Calculated properties

crystal; space group; method; remark; result
Cd2HgS3SeZn; No. 25; Stillinger-Weber (force field); -; "arithmetic mean of the Voigt and Reuss shear moduli 34.58 GPa; Young's modulus E in the Hill approximation 88.49 GPa; ω_max(Γ) of the simulation cell 417.9 cm^-1; mixing energy relative to Cd2HgZnSe4 and Cd2HgZnS4 in the Pmm2 structure 3.535 meV per atom; Poisson's ratio νH in the Hill approximation 0.280; polycrystalline longitudinal sound velocity 4.464 km/s"
Ni5PSi; No. 123; MACE-MPA-0 (machine-learned potential); -; "arithmetic mean of the Voigt and Reuss shear moduli 83.10 GPa; Young's modulus E in the Hill approximation 218.5 GPa; second-order elastic constant C11 273.6 GPa; second-order elastic constant C12 140.0 GPa; second-order elastic constant C13 167.0 GPa; second-order elastic constant C33 278.4 GPa"
CdMg2Nd; No. 225; MACE-MPA-0 (machine-learned potential); -; "arithmetic mean of the Voigt and Reuss shear moduli 28.19 GPa; Young's modulus E in the Hill approximation 69.01 GPa; second-order elastic constant C11 69.22 GPa; second-order elastic constant C12 27.90 GPa; second-order elastic constant C44 34.72 GPa; ω_max(Γ) of the simulation cell 213.0 cm^-1"
Hg6S5Se; No. 160; DFT-PBEsol; -; "arithmetic mean of the Voigt and Reuss shear moduli 15.36 GPa; Young's modulus E in the Hill approximation 42.38 GPa; second-order elastic constant C11 80.82 GPa; second-order elastic constant C12 51.18 GPa; second-order elastic constant C13 42.48 GPa; second-order elastic constant C33 91.42 GPa"
LaMnSi3; No. 107; PET-OMat-S (machine-learned potential); -; "arithmetic mean of the Voigt and Reuss shear moduli 55.98 GPa; Young's modulus E in the Hill approximation 142.9 GPa; second-order elastic constant C11 175.0 GPa; second-order elastic constant C12 59.35 GPa; second-order elastic constant C13 73.55 GPa; second-order elastic constant C33 200.1 GPa"
Au2Ta3; No. 139; EAM (force field); doubtful: it relaxed to a cell whose proportions differ from the given one's by over 8%; "arithmetic mean of the Voigt and Reuss shear moduli 43.40 GPa; Young's modulus E in the Hill approximation 119.3 GPa; second-order elastic constant C11 193.6 GPa; second-order elastic constant C12 138.3 GPa; second-order elastic constant C13 144.8 GPa; second-order elastic constant C33 185.1 GPa"
InCuSn; F-43m; PET-OMat-S (machine-learned potential); -; "arithmetic mean of the Voigt and Reuss shear moduli 18.84 GPa; Young's modulus E in the Hill approximation 51.35 GPa; second-order elastic constant C11 93.93 GPa; second-order elastic constant C12 46.83 GPa; second-order elastic constant C44 16.22 GPa; Poisson's ratio νH in the Hill approximation 0.363"
ordered TaAs0.25P1.75; No. 1; MACE-MPA-0 (machine-learned potential); -; "arithmetic mean of the Voigt and Reuss shear moduli 75.20 GPa; Young's modulus E in the Hill approximation 193.9 GPa; ω_max(Γ) of the simulation cell 356.8 cm^-1; mixing energy relative to TaP2 and TaAs2 in the C2/m structure 1.119 meV per atom; Poisson's ratio νH in the Hill approximation 0.290; polycrystalline longitudinal sound velocity 5.419 km/s"
AsCsHg4P2; No. 123; SG4; -; "arithmetic mean of the Voigt and Reuss shear moduli 8.19 GPa; Young's modulus E in the Hill approximation 22.21 GPa; second-order elastic constant C11 42.62 GPa; second-order elastic constant C12 27.55 GPa; second-order elastic constant C13 19.08 GPa; second-order elastic constant C33 27.00 GPa"
CaCu2Zn3; No. 191; PET-OMAD-S (machine-learned potential); -; "arithmetic mean of the Voigt and Reuss shear moduli 44.86 GPa; Young's modulus E in the Hill approximation 114.3 GPa; second-order elastic constant C11 129.5 GPa; second-order elastic constant C12 47.96 GPa; second-order elastic constant C13 61.85 GPa; second-order elastic constant C33 169.3 GPa"
Gd3RbK2S6; C2/m; SevenNet-l3i5 (machine-learned potential); -; "arithmetic mean of the Voigt and Reuss shear moduli 24.09 GPa; Young's modulus E in the Hill approximation 60.57 GPa; Poisson's ratio νH in the Hill approximation 0.257; polycrystalline longitudinal sound velocity 4.200 km/s; polycrystalline shear wave velocity 2.401 km/s; θD^el 263.4 K"
Zr2TiAg3Zn3In3; Cmm2; MACE-MPA-0 (machine-learned potential); -; "arithmetic mean of the Voigt and Reuss shear moduli 30.66 GPa; Young's modulus E in the Hill approximation 81.94 GPa; ω_max(Γ) of the simulation cell 174.2 cm^-1; mixing energy relative to TiAgZnIn and ZrAgZnIn in the P4mm structure 3.086 meV per atom; Poisson's ratio νH in the Hill approximation 0.337; polycrystalline longitudinal sound velocity 3.923 km/s"